formula & space group & system & functional & result \\
\hline
Zn2AsBr & Pna21 & (011) surface & r²SCAN+rVV10 & surface energy γ 0.41 J/m² \\
monoclinic Cu$_4$GeSiS$_6$ & Pc, #7 & - & DFT-HSE06 & formation energy -0.51 eV per atom \\
orthorhombic W$_3$TeS$_5$ (001) & Cmc2$_1$, #36 & - & r²SCAN+rVV10 & surface energy γ 0.20 J/m² \\
monoclinic Al$_7$O$_9$N & C2/m, #12 & - & DFT-HSE06 & calculated band gap E$_g$ 6.26 eV \\
monoclinic Zn$_7$Hg$_7$GdLiSe$_8$S$_8$ & Cm, #8 & - & r²SCAN+rVV10 & formation energy -0.67 eV per atom \\
hexagonal Al$_3$GaNi$_4$ (0001) & P6/mmm, #191 & - & RPBE & hydrogen adsorption energy calculated with the RPBE functional -0.57 eV; ΔE_CH$_3$* (RPBE) 0.33 eV; RPBE adsorption energy of H relative to that of CH$_3$ -0.89 eV \\
triclinic Mo$_3$Li$_2$Se$_4$ & P1, #1 & - & r²SCANh & volume 18.6 Å^3/atom \\
HfW2B3 & Cmcm & (113) surface & DFT-r2SCAN & WF 4.38 eV \\
KCu3WS4 & P2 & - & DFT-r2SCAN & elastic shear modulus 11 GPa; E-modulus 28 GPa \\
tetragonal CoBaGeO & P4/nmm, #129 & compare: mixture & DFT (LDA) & V$_0$ (LDA) 16.57 Å^3/atom; energy of formation ΔE$_f$ (DFT-LDA) -1.517 eV per atom; largest atomic magnetic moment in the local density approximation 0.00 μB \\
tetragonal HgAg$_2$GeTe$_4$ & I$\bar{4}$, #82 & - & r²SCAN+rVV10 & theoretical density 6.55 g cm⁻³; decomposition energy (negative if stable) 7 meV atom⁻¹; E$_{coh}$ per atom 2.73 eV per atom \\
monoclinic TmTi31C32 & C2/m, #12 & - & DFT-r2SCAN & theoretical density 5.15 g cm⁻³; decomposition energy (negative if stable) 26 meV atom⁻¹; DOS at the Fermi level 0.12 per eV per atom \\